{"compound": "Pt5Ti3", "space_group": "P2/m", "method": "DFT (r2SCAN)", "⟨d⟩ from the Ti site to its 12 NNs [angstrom]": 2.787}
{"compound": "Ag6Au2Ti", "space_group": "C2/m", "method": "DFT (PBEsol)", "⟨d⟩ from the Ti site to its 12 NNs [angstrom]": 2.845}
{"compound": "Co2Ti", "space_group": "C2/m", "method": "DFT (PBEsol)", "⟨d⟩ from the Ti site to its 12 NNs [angstrom]": 2.564}